Calculations on V4Ni2Pd (#65) with r2SCAN yield an average distance between Pd and its 12 nearest neighbours of 2.579 angstrom. Calculations on YTiCu3Pd3 (Pm) with r2SCAN yield an average distance between Pd and its 12 nearest neighbours of 2.779 angstrom and an average distance between Cu and its 12 nearest neighbours of 2.792 angstrom. With PBEsol, we obtain for Fe2PdMn3Ni9 (#44) an average distance between Pd and its 12 nearest neighbours of 2.547 angstrom. With PBEsol, we obtain for FeCo2Pd2Pt (#8) an average distance between Pd and its 12 nearest neighbours of 2.679 angstrom and an average distance between Pt and its 12 nearest neighbours of 2.669 angstrom. With r2SCAN, we obtain for Ag4Cu3Pd3 (#65) an average distance between Pd and its 12 nearest neighbours of 2.751 angstrom.